Computed values

amorphous InGaZnO4 of low density (5.24 g/cm³), Ga atom (bonded to 4 O; 3.79 Å from the defect) at an O vacancy (charge +2; the missing O was bonded to 1 In and 2 Zn; nearest metals Zn at 2.2 Å, In at 2.4 Å, Zn at 3.0 Å, Ga at 3.1 Å and Ga at 3.2 Å) | HSE06 on r2SCAN geometries (remark: such values missed their lab check; a learned potential made the glass) | quadrupole coupling C_Q of ⁷¹Ga 21.4 MHz